Computed values

compound, case, method, mixing enthalpy ΔH_mix with respect to ScSb3Se4Te2 and InSb3Se4Te2 in the same 2D structure [meV atom⁻¹]
ScInSb6Se8Te4, sheet, DFT (PBEsol), 2.624